DFT results

| formula | space group | case | theory | remark | theoretical minimum vertical band gap [eV] | experiment |
|---|---|---|---|---|---|---|
| ilmenite LiNbO3 | - | under uniaxial strain of +1.5% in the [1-100] direction | GGA-PBEsol | - | 3.913 | unstrained LiNbO3 (R3c): smallest direct gap = 4.3 eV (single crystal, 298 K, direct transition) |
| AsS2 | #12 | under uniaxial strain of -1% in the [010] direction | DSH | - | 2.228 | - |
| Hg6S4SeTe | #156 | -3% strain along [11-20], no Poisson relaxation | PBE0 | doubtful | 0.777 | - |
| HfSeTe | P3m1 | - | HSE06 hybrid DFT | - | 1.318 | - |
| InAlO3 | #161 | -0.5% equibiaxial strain in (0001) | GW (G0W0 from r²SCAN) | - | 4.595 | - |
| C8H18N2O4 | #12 | under an applied pressure of 1 GPa | GW (G0W0 from r²SCAN) | - | 8.272 | - |
| BaSe2Mo2O11 | #36 | - | WC | - | 2.496 | - |
| Ca3SnHf2O9 | #123 | under an applied pressure of 1.5 GPa | HSE06@PBE | - | 5.271 | - |